Calculated properties

DFT-PBEsol gives hafnia(100) [Pca2_1] (5.2 Å film) a conduction band minimum below the vacuum level of 3.37 eV. When HfO2 (phase not stated) is measured, the electron affinity is 2.7 eV.

rSCAN gives GaB2N3(100) [Imm2] (8.2 Å film) a conduction band minimum below the vacuum level of 3.54 eV.

DFT-PBEsol gives a nanosheet of ordered MoSe0.5Te1.5 [P2_1/m] (2 layers) a conduction band minimum below the vacuum level of 3.80 eV.

DFT-PBEsol gives a nanosheet of gallium telluride a conduction band minimum below the vacuum level of 3.81 eV.

DFT-PBEsol gives ordered GaP0.5Sb0.5(11-20) [P3m1] (6.1 Å film) a conduction band minimum below the vacuum level of 4.73 eV.

DFT-PBEsol gives AlBN2(11-20) [P3m1] (4.3 Å film) a conduction band minimum below the vacuum level of 3.17 eV.

r2SCAN+rVV10 gives a nanosheet of massicot (lead(II) oxide) (4 layers) a conduction band minimum below the vacuum level of 2.44 eV.

DFT-PBE predicts that BaGa2As2(010) [P2_1/c] (20.2 Å film) has a conduction band minimum below the vacuum level of 3.55 eV.

PBE0@PBE gives ordered ZnS0.5Se0.5(11-20) [R3m] (7.8 Å film) a conduction band minimum below the vacuum level of 3.01 eV.

DFT (LDA) gives a sheet of W3MoS8 [Cm] (2 layers) (remark: doubtful) a conduction band minimum below the vacuum level of 4.25 eV.

RPBE predicts that a nanosheet of ordered W0.5Mo0.5Te2 [C2/m] (1 layer) has a conduction band minimum below the vacuum level of 3.55 eV.

DFT-PBE gives KScBr4(010) [Cmmm] (21.2 Å film) a conduction band minimum below the vacuum level of 4.35 eV.

DFT (LDA) gives ordered Mg0.5Zn0.5O(010) [Cm] (8.2 Å film) a conduction band minimum below the vacuum level of 3.55 eV.

RPBE+D3 gives the (100) surface of stishovite (SiO2) [P42/mnm] (4.2 Å film) a conduction band minimum below the vacuum level of 4.06 eV. Measurements on SiO2 (phase not stated) find an electron affinity of 0.9 eV.

r2SCAN+rVV10 predicts that a nanosheet of CdI2-type hafnium diselenide (2 layers) has a conduction band minimum below the vacuum level of 5.06 eV.

PBE+D3(BJ) predicts that a sheet of Bi2Sb2SeTe5 [C2/m] (2 layers) has a conduction band minimum below the vacuum level of 4.45 eV.

AM05 predicts that cesium monosilicide(001) [Cmcm] (7.8 Å film) has a conduction band minimum below the vacuum level of 1.90 eV.

PBE0@PBE gives the (110) surface of BN [F-43m] (5.1 Å film) a conduction band minimum below the vacuum level of 2.97 eV. In the lab, BN (cubic, F-43m) shows an electron affinity of -0.3 eV.

r2SCAN+D3(BJ) gives monoclinic sodium hydroxide(010) [P2_1/m] (8.4 Å film) a conduction band minimum below the vacuum level of 1.18 eV.

DFT (LDA) predicts that a nanosheet of aluminum nitride has a conduction band minimum below the vacuum level of 2.70 eV.

DFT (LDA) gives ordered ZnSe0.5Te0.5(11-20) [P3m1] (6.1 Å film) a conduction band minimum below the vacuum level of 3.77 eV.

DFT (LDA) gives phenacite-type germanium nitride(0001) (4.6 Å film) a conduction band minimum below the vacuum level of 5.88 eV.

TPSS gives a sheet of Hf2ZrS6 [C2/m] (2 layers) a conduction band minimum below the vacuum level of 5.29 eV.

DFT-HSE06 gives substitutional Si on the P site (SiP) (site 1 of 2) in a sheet of AgP2BiS6 (1 in 6) (remark: doubtful) a conduction band minimum below the vacuum level of 6.42 eV.

HSE03 predicts that the (11-20) surface of CdHgSSe [R3m] (6.4 Å film) has a conduction band minimum below the vacuum level of 4.18 eV.

r2SCAN+D3(BJ) gives a sheet of In3Se2S [Cm] (2 layers) (remark: doubtful) a conduction band minimum below the vacuum level of 4.36 eV.

DFT-PBEsol gives the (11-20) surface of InGaN2 [P3m1] (6.6 Å film) a conduction band minimum below the vacuum level of 4.51 eV.

HSE03 gives the (111) surface of antifluorite Li2S [Fm-3m] (9.9 Å film) a conduction band minimum below the vacuum level of 1.07 eV.

HSE06@PBE gives LiAgTe(110) [F-43m] (11.5 Å film) a conduction band minimum below the vacuum level of 2.86 eV.

DFT (LDA) predicts that tetragonal cesium hydrogen difluoride(100) (15.3 Å film) has a conduction band minimum below the vacuum level of 1.17 eV.

DFT-HSE06 gives the (010) surface of TaVO5 [P21/m] (3.7 Å film) a conduction band minimum below the vacuum level of 4.64 eV.

r2SCAN+D3(BJ) gives a sheet of Bi2Sb4Se6Te3 [C2/m] (2 layers) a conduction band minimum below the vacuum level of 4.63 eV.